{"formula": "RhNiAl2", "sg": "P4/mmm", "case": "-1.2% [001] uniaxial strain", "xc": "PBE", "density of states within about 0.2 eV of the Fermi level [states/eV per atom]": 0.450, "mean Fermi velocity [10⁵ m/s]": 4.345, "energy relative to the unstrained cell [meV/atom]": 0.850, "uniaxial stress, positive in tension [GPa]": -1.292}